First-principles data

- c-boron nitride, vanadium dopant on a B site, charge +2, atom: B with 4 N at 1.53 to 1.59 Å, 2.6 Å from the defect: r2SCAN ground-state q<sub>Bader</sub>(B) 2.20 e, B Bader charge variation ΔQ with respect to the perfect lattice 0.01 e